Q: What does r2SCAN meta-GGA give for B2 C2 Ra1 (I4/mcm)?
A: The static relative permittivity is 23.1.

Task: estimate the r2SCAN+rVV10 result for In2 S1 Se1 (C2).
Answer: calculated density 5.89 g cm⁻³, energy above the convex hull of competing phases 26 meV per atom and E$_{coh}$ 3.42 eV/atom

Task: estimate the r2SCAN+rVV10 result for half-Heusler HfIrAs.
Answer: formation energy from the elements -0.98 eV/atom

Task: estimate the BEEF-vdW against the same mixture result for As2 Cs1 Cu1 Ru1 (I$\bar{4}$m2) (compare: mixture).
Answer: BEEF-vdW energy relative to the mixture of competing phases 72 meV per atom

Task: estimate the r2SCAN+rVV10 result for Cd1 Te2 Tl2 (Cmc2$_1$).
Answer: static relative permittivity 21.9

Task: estimate the r2SCAN+rVV10 result for BaAl2Ge2 (I4/mmm).
Answer: magnetic moment per atom 0.00 Bohr magnetons per atom

Q: What does HSE06 hybrid DFT give for Al3 B1 S6 (P1)?
A: The formation energy from the elements is -0.97 eV/atom.

Q: What does a symmetry test for polarity (on r2SCAN+rVV10's structure) give for WSCl4 (P-1)?
A: The theoretical polarization switching field is 0.0 MV/cm.

Q: What does HSE06 hybrid DFT give for Ba1 S1 Sn2 Te2 (Imm2)?
A: The theoretical smallest valence-to-conduction band separation at the same k-point is 0.72 eV.

Task: estimate the r2SCAN meta-GGA result for Ca$_2$Ta$_2$O$_7$ (calcium pyrotantalate) (P2$_1$) (remark: without LO-TO splitting).
Answer: highest Γ-point phonon frequency 901 cm⁻¹

Q: What does r2SCAN meta-GGA give for Ag1 Bi2 Na5 (P$\bar{6}$m2)?
A: The average volume per atom is 28.6 Å³/atom.

Task: estimate the an independent-particle absorption spectrum (r2SCAN+D4, shifted to HSE06's gap) result for Cl1 Ga1 Te1 (P1).
Answer: ion-clamped dielectric constant within the independent-particle approximation (IPA) 5.57, spread of the absorption onset energy E$_{onset}$ between polarisations 0.11 eV and theoretical absorption onset relative to the band gap 0.22 eV

Task: estimate the r2SCAN meta-GGA result for AlTiO3 (R32) (remark: the magnetic order is undecided).
Answer: max. atomic moment 0.64 Bohr magnetons and magnetic polarization J 0.00 T

Task: estimate the r2SCAN meta-GGA result for Be2 O4 Ti1 (Fdd2).
Answer: formation energy from the elements -3.02 eV/atom

Q: What does r2SCAN+rVV10 give for K2BrCl5 (P21/c)?
A: The theoretical smallest valence-to-conduction band separation at the same k-point is 2.83 eV.

Task: estimate the r2SCAN meta-GGA result for Ga4 Yb1 (I4/mmm).
Answer: formation energy from the elements -0.42 eV/atom

Task: estimate the HSE06 hybrid DFT result for Ac1 K1 Po2 (I4$_1$/amd).
Answer: theoretical smallest valence-to-conduction band separation at the same k-point 2.05 eV

Task: estimate the r2SCAN meta-GGA result for Tl3ScCl6 (P21/c).
Answer: theoretical smallest valence-to-conduction band separation at the same k-point 3.66 eV and theoretical band gap with SOC 3.52 eV

Q: What does DFT (PBEsol) give for Al5 Ba1 Pd2 (Immm)?
A: The formation energy from the elements is -0.62 eV/atom.

Q: What does r2SCAN meta-GGA give for B1 Ba1 C4 N4 (C2/m)?
A: The average volume per atom is 17.1 Å³/atom.

Task: estimate the PBEsol, Reuss's bound at 300 K result for TiTaH4 (I41/amd).
Answer: B$_R$ (300 K, PBEsol) 161.8 GPa

Task: estimate the DD-r2SCANH with spin-orbit coupling result for Cu1 Ga1 S4 Zn2 (P$\bar{4}$2m).
Answer: DD-r2SCANH minimum direct gap minus fundamental gap 0.00 eV

Q: What does PBEsol against the same structure give for B1 Pd6 Y2 (P4/mmm) (compare: structure)?
A: The relative energy ΔE$_{PBEsol}$ referenced to the lower-energy structure reported for the trial is 49 meV per atom.

Task: estimate the r2SCAN+D4 result for Te$_3$Cl$_2$ (tritellurium dichloride) (P2$_1$/c).
Answer: magnetic moment per atom 0.00 Bohr magnetons per atom

Q: What does r2SCAN+rVV10 give for Ca1 In2 (P6$_3$/mmc)?
A: The formation energy from the elements is -0.60 eV/atom.

Task: estimate the r2SCAN meta-GGA result for LiMo2H3 (P-3m1).
Answer: formation energy from the elements -0.04 eV/atom

Task: estimate the r2SCAN+rVV10 result for Mo6 S8 Sc1 (R$\bar{3}$).
Answer: average volume per atom 17.5 Å³/atom

Q: What does r2SCAN meta-GGA give for Al1 Be2 Ge1 Ti2 (P$\bar{6}$m2)?
A: The magnetic moment per atom is 0.00 Bohr magnetons per atom.

Task: estimate the r2SCAN meta-GGA result for RbSrVO4 (Cmcm).
Answer: optical permittivity ε$_{opt}$ 3.07, frequency of the lowest-lying optic mode at the zone centre 49 cm⁻¹ and top of the phonon spectrum at Γ with the LO–TO correction applied 935 cm⁻¹

Task: estimate the PET-MAD, by classical dynamics at 300 K result for VReCo2B2 (Pmn21) (temperature: 1600).
Answer: linear thermal expansion coefficient at 300 K from molecular dynamics with a universal interatomic potential 8.3 ppm/°C

Q: What does r2SCAN meta-GGA give for F16 Zr5 (P4/nnc)?
A: The calculated density is 5.18 g cm⁻³, the energy above the convex hull of competing phases is 71 meV per atom and the E$_{coh}$ is 5.81 eV/atom.

Task: estimate the HSE06 hybrid DFT result for Br1 F1 Sn1 (P2$_1$).
Answer: theoretical smallest valence-to-conduction band separation at the same k-point 3.71 eV